r2SCAN predicts that tetragonal CaIr2ScTa in #119 has a lattice parameter a of 4.368 Å, a cell length c of 10.96 Å, a ρ of 10.33 g/cc and an avg. NN distance rNN of 2.753 Å.

In experiments on unstrained Si (α), the density is 2.33 g/cm³ (298 K). r2SCAN gives bct Si in I4/mmm (+0.75% uniaxial strain along [001]) a lattice parameter a of 6.639 Å, a cell length c of 3.870 Å, a ρ of 2.187 g/cc, an avg. NN distance rNN of 2.349 Å, a smallest first-neighbour distance of silicon of 2.349 Å and a largest Si–ligand distance in the first coordination shell of 2.378 Å.

r²SCAN+D3(BJ) predicts that trigonal Ga3InSTe3 in #156 ((0001) plane strained biaxially by +1%) has a lattice parameter a of 4.067 Å, a cell length c of 16.68 Å, a ρ of 5.134 g/cc, an avg. NN distance rNN of 2.575 Å, a smallest first-neighbour distance of sulfur of 2.570 Å and a largest S–ligand distance in the first coordination shell of 2.570 Å.

PBEsol predicts that Ba2Sc2P2O in I4/mmm has a lattice parameter a of 4.199 Å, a cell length c of 20.92 Å, a ρ of 3.985 g/cc and an avg. NN distance rNN of 2.582 Å.